DFT results

tetragonal ZnLa4Se3 (I4/mmm) by r2SCAN+rVV10 -> elastic constant (C11) 160 GPa, elastic constant (C12) 22.3 GPa, elastic constant (C13) 20.4 GPa, elastic constant (C33) 157 GPa, elastic constant (C44) 21.5 GPa, elastic constant (C66) 22.0 GPa
CsH2PO3 (P21/c) by r2SCAN -> formation energy -1.8 eV/atom